First-principles data

When Sc3In3AlN7 (R3m, no. 160) is calculated with DD-RSH-CAM (remark: doubtful: the step to a band edge, which was taken from another method's bands, may not hold here), the calculated smallest direct gap is 2.567 eV.
We ran HSE06 on Ta2RhPd (P4/mmm) (remark: without LO-TO splitting) and found that its top optical phonon is 201 cm-1.
When TiSnPtS6 (R3) (-2.4% biaxial strain in the (0001) plane) is calculated with rVV10 (remark: without LO-TO splitting), the top optical phonon is 334 cm-1.
We ran HSE06 on FrKBr2 (R-3m) (on the lattice of FrKCl2) and found that its calculated smallest direct gap is 5.372 eV.
When HfPdZn2 (F-43m, no. 216) is calculated with rSCAN, the volume is 15.7 Å³/atom.
When BaCa3O4 (Cmmm, no. 65) is calculated with MACE-MPA-0 (machine-learned potential), the volume is 16.1 Å³/atom.
We ran SCAN0 on KN3 (R-3m, no. 166) and found that its calculated smallest direct gap is 6.651 eV.
We ran mBEEF on PdNi3Si2 (P4mm, no. 99) and found that its density of states within about 0.2 eV of the Fermi level is 0.152 states/eV per atom.
When BeZn5S4Te2 (P3m1, no. 156) is calculated with PET-MAD-S 1.6 (machine-learned potential) (remark: without LO-TO splitting), the top optical phonon is 480 cm-1.
We ran PBEsol on Cu4TiSe4 (I-42m) and found that its shear modulus (Hill average) is 33.69 GPa, its Young's modulus (Hill average) is 88.10 GPa, its elastic constant C11 is 114.3 GPa, its elastic constant C12 is 52.99 GPa and its elastic constant C13 is 59.85 GPa.
When RbRhSe2 (R3m) is calculated with HSE06, the calculated smallest direct gap is 2.024 eV.
When LaZrPO6 (P312) is calculated with HSE06, the calculated smallest direct gap is 4.707 eV.
When Ba5Sb2P2 (Cc, no. 9) is calculated with r2SCAN (remark: doubtful), the mean electron mass is 1.43 m_e.
We ran PBEsol on KNa4Br5 (R-3m, no. 166) and found that its lowest optical phonon at the zone centre (negative if imaginary) is 38.16 cm⁻¹, its mean electronic relative permittivity is 2.878, its long-wavelength refractive index (mean over directions) is 1.696 and its birefringence (extraordinary less ordinary index) is 0.004.
We ran PBEsol on Li3AgBr4 (I-42m, no. 121) and found that its mean electron mass is 0.37 m_e.
We ran r2SCAN on Hf3ZrV2N6 (P-6m2, no. 187) and found that its resistivity from phonons at 300 K (in the basal plane) is 111.0 μΩ cm, its resistivity from phonons at 300 K (along c) is 110.1 μΩ cm, its electron-phonon coupling constant λ is 0.893 and its electrons' mean free path at 300 K is 1.562 nm.